Calculated properties

formula; case; functional; remark; result
Mg at the coincidence interface of Ru(0001) with N-terminated TiN(111); one solute atom per 1.01 nm², matched at 16:13 surface cells, rotated by 13.9°, TiN strained by 0.3% and 0.3%; DFT (r2SCAN); "not checked against measurements; an idealized interface, with no sites tried inside the TiN"; free-surface segregation energy of a solute from a substitutional site in bulk Ru to the Ru fracture surface (negative if bound) -1.68 eV
Mg at the Ru(0001)/N-terminated WC-type TaN(0001) coincidence interface; A = 1.01 nm² per solute, coincidence lattice of 16:13 surface meshes, azimuthal rotation 13.9°, TaN strained by 2.2% and 2.2%; DFT (r2SCAN); "not checked against measurements; an idealized interface, with no sites tried inside the TaN; the fracture surfaces are metastable"; free-surface segregation energy, solute on the TaN fracture surface, referenced to a substitutional site in bulk ruthenium (negative if bound) -3.05 eV